First-principles data

The ligand transfer F* + BCl3 → Cl* + BFCl2, which hands Cl to a top Hf atom (originally bonded to 6 F) on HfF4(100) facet (1.52 nm² cell) was studied in r2SCAN+rVV10 (remark: not checked against measurements), where its energy of the most strongly bound state found relative to the separated reactants equals -1.10 eV and its ΔE_rxn from the most strongly bound state found to the separated products equals 0.73 eV.
Within ωB97M-V//r2SCAN+rVV10, the ligand transfer F* + SiH2Cl2 → Cl* + SiH2FCl, which hands Cl to a top Ga atom (originally bonded to 3 F and 2 O) on fluorinated β-Ga2O3(010) with 11.6 F/nm² (1.37 nm² cell) (remark: not checked against measurements; the surface is metastable, as it has a lower form) is found to have an energy of the most strongly bound state found relative to the separated reactants of -1.77 eV.